DFT results

[PBEsol] MnPt2Al in Cmmm (remark: not the ground state): E_form = -0.65 eV atom⁻¹
[PET-MAD-S 1.6 (machine-learned potential)] MgGaInSe2STe in P1: E_form = -0.88 eV atom⁻¹
[BEEF-vdW] Na2Hg2GeSn in P-6m2: E_form = -0.01 eV atom⁻¹
[BEEF-vdW] NbRuCoPt in Pmmm: E_form = -0.35 eV atom⁻¹
[r²SCAN+SOC] Sc2RuCu in Fm-3m: E_form = -0.49 eV atom⁻¹
[r2SCAN] Ga2TeS in P4/mmm: E_form = -0.24 eV atom⁻¹
[MACE-MPA-0 (machine-learned potential)] AsS in F-43m (remark: doubtful: it includes the strain energy of another functional's geometry): E_form = 0.49 eV atom⁻¹ [expt.: AsS (realgar (α), P21/c): formation enthalpy -34.5 kJ/mol (298 K)]
[HSE06] Pt2CuAl in P4/mmm: E_form = -0.85 eV atom⁻¹
[PBEsol] Mn3Fe2Co in Cm: E_form = 0.09 eV atom⁻¹
[r2SCAN] Ti3Ni4 in I4/mmm: E_form = -0.33 eV atom⁻¹
[LDA] ZrTeS2 in Pm (remark: doubtful: it includes the strain energy of another functional's geometry): E_form = -1.09 eV atom⁻¹
[HSE06] Sc2FeIr2CoAl2 in P-4m2 (remark: doubtful): E_form = -0.71 eV atom⁻¹
[PBEsol] Rh4NiCu5 in P3m1: E_form = 0.08 eV atom⁻¹
[PBEsol] Sc3GaN2 in P63/mmc: E_form = -1.60 eV atom⁻¹
[OFR2] Y3P2 in R-3m: E_form = -1.38 eV atom⁻¹
[HSE06] Pt2PdNi3 in P3m1: E_form = -0.25 eV atom⁻¹